With hybrid DFT (HSE06), we obtain for Cl occupying the oxygen site in amorphous 1:2:1 In-Ga-Zn oxide (at the oxygen position bound to zinc at 1.93, 1.94 and 2.01 Å and to gallium at 2.02 Å before defect formation) (remark: a learned potential made the glass; not checked against measurements; one site in one model) a Fermi level, counted upwards from the conduction band minimum, at which the ion takes two electrons and parts into a neutral O vacancy and a distant ion (charge +1) of 1.01 eV.

Calculations on substitutional Cl at the O site in low-density amorphous InGaZnO4 (ρ = 5.53 g/cm³) (where the removed O had bonds to Zn (2.07 and 2.17 Å) and In (2.09 and 2.15 Å)) with HISS (remark: a learned potential made the glass; not checked against measurements; one site in one model; includes a lasting rearrangement of the glass) yield a Fermi level, counted upwards from the conduction band minimum, at which the ion takes two electrons and parts into a neutral O vacancy and a distant ion (charge +1) of 0.07 eV.

Calculations on F on O's site in amorphous In-Zn oxide (In:Zn = 1:3) (at an O site originally bonded to Zn at 1.97 Å, Zn at 1.99 Å, Zn at 2.06 Å, In at 2.22 Å) with DD-PBE0 (remark: a learned potential made the glass; not checked against measurements; one site in one model) yield a Fermi level, counted upwards from the conduction band minimum, at which the ion takes two electrons and parts into a neutral O vacancy and a distant ion (charge +1) of 0.69 eV.

Calculations on Cl occupying the oxygen site in amorphous 1:3:6 In-Ga-Zn oxide (avg. over sites) with DFT (r2SCAN) (remark: a learned potential made the glass; not checked against measurements; some of the neutral vacancies are shallow in r2SCAN, and may ionise in a larger cell) yield a Fermi level, counted upwards from the conduction band minimum, at which the ion takes two electrons and parts into a neutral O vacancy and a distant ion (charge +1) of 0.49 eV.